HfZrPtCo (F-43m) by HSE06 -> lowest q = 0 optical phonon frequency ν_opt (minus sign if imaginary) 94.47 cm⁻¹
YNi2O6 (P-31m) by PET-OMat-S (machine-learned potential) -> lowest q = 0 optical phonon frequency ν_opt (minus sign if imaginary) 150.1 cm⁻¹
orthorhombic ordered Ta0.75Nb0.25N (Imm2) by PET-OMat-S (machine-learned potential) -> lowest q = 0 optical phonon frequency ν_opt (minus sign if imaginary) 142.4 cm⁻¹
HfTa2N (P4/nmm) by PBEsol -> lowest q = 0 optical phonon frequency ν_opt (minus sign if imaginary) 71.67 cm⁻¹
Mg3Cu2Cd2P4 (P-3m1) by PET-OMat-S (machine-learned potential) -> lowest q = 0 optical phonon frequency ν_opt (minus sign if imaginary) 43.92 cm⁻¹
tetragonal ordered W1.5Mo1.5Pt (P-4m2) by PET-OMat-S (machine-learned potential) -> lowest q = 0 optical phonon frequency ν_opt (minus sign if imaginary) 94.26 cm⁻¹
In4Al3P4Bi3 (R3m) by MACE-MPA-0 (machine-learned potential) -> lowest q = 0 optical phonon frequency ν_opt (minus sign if imaginary) 19.90 cm⁻¹
tetragonal HfPt2NiGe2 (P-4m2) by MACE-MPA-0 (machine-learned potential) -> lowest q = 0 optical phonon frequency ν_opt (minus sign if imaginary) 45.21 cm⁻¹
tetragonal BaCa2ScO4F (I4/mcm) by SevenNet-0 (machine-learned potential) -> lowest q = 0 optical phonon frequency ν_opt (minus sign if imaginary) 63.87 cm⁻¹
Ga2Al2As3Sb (P3m1) by GFN1-xTB (tight binding) -> lowest q = 0 optical phonon frequency ν_opt (minus sign if imaginary) 24.15 cm⁻¹
YInF6 (R-3) by PET-MAD-S 1.6 (machine-learned potential) -> lowest q = 0 optical phonon frequency ν_opt (minus sign if imaginary) 77.51 cm⁻¹
trigonal Ba3RuSb2O6 (P-3m1) by CHGNet 0.3.0 (machine-learned potential) -> lowest q = 0 optical phonon frequency ν_opt (minus sign if imaginary) -131.2 cm⁻¹